Simulation summary

crystal & system & theory & remark & absolute electrostatic potential energy difference between the vacuum regions on either side of the slab [eV] & ionisation energy change ΔIE from the bare film (bulk band-edge reference, two-face average) [eV] \\
\hline
freestanding (001)-oriented rutile TiO₂ (P42/mnm) film 10 cation layers thick & 2 by 2 cell, each surface having taken up 2 NH₃ for every 84 Å² & r2SCAN+rVV10 & not checked against measurements; sensitive to the arrangement of H & 0.00 & -0.60 \\